## CoInGaO4 (Imma)
r²SCAN+U results
mean atoms-in-molecules (AIM) charge on Co: 1.38 e
mean atoms-in-molecules (AIM) charge on In: 1.96 e
mean atoms-in-molecules (AIM) charge on Ga: 1.93 e
mean atoms-in-molecules (AIM) charge on O: -1.32 e